Computed values

## Cu$_{2}$CdSiTe$_{2}$Se$_{2}$ (Fmm2), substitutional P impurity at the Si site
r2SCAN+rVV10 with HSE06 band edges results
emission linewidth at room temperature for hole capture by the 0 charge state: 0.24 eV

## In3GaO6 (R-3), Ce on In's site, in the growth that favours it most
r2SCAN with HSE06 band edges results
remark: further charges may be stable
formation energy at the VBM for charge state +1: -2.10 eV
formation energy at the VBM for charge state 0: -0.02 eV

## Y-Ir compound Y$_{5}$Ir$_{2}$ (C2/c), (100) facet, top layer Y, then Ir
DFT (r2SCAN) results
surface energy σ: 1.09 J m-2

## strontium niobium oxide Sr$_{7}$Nb$_{6}$O$_{21}$ (R-3), (Nb_Sr + Sr_Nb) defect complex, charge: 0
DFT (r2SCAN) results
energy cost of swapping two nearby atoms: 3.64 eV

## chromium rhodium tin oxide CrRhSnO$_{6}$ (P4$_{2}$nm), (001) facet, top layer SnO$_{2}$, then RhO$_{2}$
DFT (r2SCAN) results
vacuum work function: 5.55 eV

## hafnium vanadium oxide HfVO$_{4}$ (C2/m), (010) facet, top layer HfVO$_{4}$, then HfVO$_{4}$, from the bulk band edges
r2SCAN+U results
electron affinity χ: 4.15 eV

## Ca-Mg-Ag compound Ca$_{4}$Mg$_{3}$Ag (P4/mmm), (100) facet, top layer Mg$_{3}$Ag, then 4 Ca
DFT (r2SCAN) results
vacuum work function: 3.51 eV

## HoCo2In(001) (Pmma), terminated by In over Ho
DFT (r2SCAN) results
vacuum work function: 4.08 eV

## V-W compound VW$_{3}$ (Fm-3m), (100) facet, top layer 2 W, then VW
DFT (r2SCAN) results
vacuum work function: 4.16 eV

## rock-salt strontium monosulfide (Fm-3m), substitutional Cl impurity at the S site
hybrid DFT (HSE06) results
E(1+/0) - E$_{VBM}$: 3.39 eV
E$_{CBM}$ - E(1+/0): 0.05 eV

## Mn-Ir compound MnIr$_{5}$ (P2/m), (001) facet, top layer 2 Ir, then MnIr
DFT (r2SCAN) results
outward displacement of the outermost Ir atoms relative to the slab centre: -0.07 Å

## Th3P4-type Th$_{3}$As$_{4}$, (As_Th + Th_As) defect complex, charge: 0
r2SCAN+rVV10 results
energy cost of swapping two nearby atoms: 10.50 eV